Computed values

monoclinic TlSbSeS [P2₁/m] was studied in HSE06 hybrid DFT, where its calculated band gap equals 0.66 eV.
Within r2SCAN meta-GGA, monoclinic Sc₂RhO₅ [C2/m] is found to have a calculated band gap of 0.00 eV.
orthorhombic TiCrGe [Pnma] was studied in r2SCAN meta-GGA, where its calculated band gap equals 0.00 eV.
Hf2ON2 [P1] was studied in evGW0, where its calculated band gap equals 3.38 eV.
tetragonal Mg₃₀CoAlO₃₂ [P4/mmm] was studied in r2SCAN+U, where its calculated band gap equals 2.24 eV.
orthorhombic CaPdZn [Pnma] was studied in r2SCAN meta-GGA, where its calculated band gap equals 0.00 eV.
Within r2SCAN meta-GGA, triclinic SrAg₂SnO₄ [P1̄] is found to have a calculated band gap of 0.30 eV.
Within r2SCAN+rVV10, CuPdTe3 [P-3m1] is found to have a calculated band gap of 0.00 eV.